Simulation summary

formula & symmetry & system & theory & remark & result \\
\hline
gallium nitride & - & nearest-neighbor $\mathrm{Ge_{Ga}}$–$\mathrm{F_{i}}$ pair, charge state +1, total spin 1/2, approximate point group C1 & DFT-HSE06 & this charge is never the stable one & net spin on all the F atoms 0.07 electrons; net spin on all the Ga atoms -0.01 electrons; net spin on all the Ge atoms 0.00 electrons; net spin on all the N atoms 0.94 electrons \\
alpha-quartz SiO2 & P3221 & F on O's site next to Zr on Si's site, charge 0, spin 1/2, about C1 symmetry & r2SCAN on HSE06 geometries & this charge is never the stable one & net spin on all the F atoms 0.10 electrons; net spin on all the O atoms 0.23 electrons; net spin on all the Si atoms 0.19 electrons; net spin on all the Zr atoms 0.47 electrons \\
ordered Hf$_{0.5}$Zr$_{0.5}$O$_{2}$ & Pc & nearest-neighbor $\mathrm{F_{O}}$–$\mathrm{N_{O}}$ pair, polar orthorhombic phase, Hf and Zr in alternating (001) planes, charge state +1, S = 1/2, at the O site with 1 Hf and 2 Zr neighbours (mean 2.11 Å) and the O site with 2 Hf and 1 Zr neighbours (mean 2.11 Å), approximate C1 symmetry & r2SCAN on HSE06 geometries & this charge is never the stable one & net spin on all the F atoms 0.00 electrons; net spin on all the Hf atoms -0.01 electrons; net spin on all the N atoms 0.83 electrons; net spin on all the O atoms 0.20 electrons; net spin on all the Zr atoms -0.01 electrons \\
hafnium oxide & Pca2$_{1}$ & nearest-neighbor $\mathrm{F_{O}}$–$\mathrm{N_{O}}$ pair, defect charge +1, S = 1/2, O positions (3 × Hf, d$_{avg}$ = 2.10 Å) and (3 × Hf, d$_{avg}$ = 2.10 Å), ~C1 point symmetry & DFT-HSE06 & the electron may be partly the host's own & net spin on all the F atoms 0.00 electrons; net spin on all the Hf atoms -0.01 electrons; net spin on all the N atoms 0.84 electrons; net spin on all the O atoms 0.17 electrons \\
m-zirconia & - & nearest-neighbor $\mathrm{Ti_{Zr}}$–$\mathrm{F_{i}}$ pair, charge state -2, total spin 1/2, approximate point group C1 & DD-PBE0 on HSE06 geometries & - & net spin on all the F atoms 0.00 electrons; net spin on all the O atoms 0.08 electrons; net spin on all the Ti atoms 0.90 electrons; net spin on all the Zr atoms 0.02 electrons \\
α-quartz germanium dioxide & P3$_{1}$21 & nearest-neighbor $\mathrm{F_{O}}$–$\mathrm{F_{O}}$ pair, charge state -1, total spin 1/2, approximate point group C1 & DD-PBE0 on HSE06 geometries & this charge is never the stable one & net spin on all the F atoms 0.05 electrons; net spin on all the Ge atoms 0.63 electrons; net spin on all the O atoms 0.32 electrons \\